r²SCAN+rVV10 predicts that CsKGeSeS<sub>2</sub> in C2/m has a shortest Ge–S distance of 2.16 Å, a shortest Ge–Se distance of 2.29 Å, a shortest K–S distance of 3.17 Å and a shortest Cs–S distance of 3.50 Å.